Simulation summary

Crystal	Symmetry	Case	Method	Remark	Result
orthorhombic BaSrZr2O6	No. 44	-3% (010) biaxial strain, out-of-plane dimension fixed	GGA-PBEsol	-	average in-plane normal stress (+ tensile, − compressive) -14.21 GPa
tetragonal zirconium orthosilicate (ZrSiO4)	No. 125	-	r²SCAN	doubtful	effective mass of electrons 2.07 m_e